First-principles data

| compound | space group | system | theory | mean linear thermal expansion from 300 K to 1200 K in dynamics under a universal potential [10⁻⁶/K] |
|---|---|---|---|---|
| monoclinic NbMo$_{3}$O$_{11}$ | Cm, no. 8 | temperature: 1200 | PET-MAD | 1.6 |